| Formula | Symmetry | Case | Functional | Vacuum work function [eV] |
|---|---|---|---|---|
| CsCl-type LaZn | Pm-3m | (210) surface | GGA-PBE | 3.0 |
| ThPt2 | I4/mmm, No. 139 | (001) surface plane | r²SCAN+rVV10 | 3.6 |